{"compound": "InGaZnO4 (amorphous, quench rate = 270 K/ps)", "system": "O atom (neighbours Zn at 1.85 Å (which has 3 O), In at 2.03 Å (4 O), In at 2.22 Å (6 O); 3.19 Å from the defect) at an O vacancy (charge +2; the missing O was bonded to 2 In and 1 Zn; nearest metals Zn at 2.0 Å, In at 2.0 Å, In at 2.6 Å, Ga at 3.1 Å and Ga at 3.2 Å)", "method": "DFT-r2SCAN", "remark": "not checked against measurements; a learned potential made the glass; without the cell's charged background, about 0.2 eV higher per unit of positive charge; with the core hole its sign may differ", "O 1s XPS binding energy shift (initial-state approximation) referenced to the mean of all O sites in the defect-free film [eV]": 0.26, "initial-state ΔBE(O 1s) vs. the same atom without the defect [eV]": 0.76}